First-principles data

2H-WSe2 (space group P63/mmc), O on Se's site next to interstitial H, 2H polytype, at the measured lattice, charge -1, atom: Se with 3 W at 2.52 Å, 3.3 Å from the defect / r2SCAN / QTAIM atomic charge of Se in the ground state -0.53 e / Se Bader charge variation ΔQ with respect to the perfect lattice 0.02 e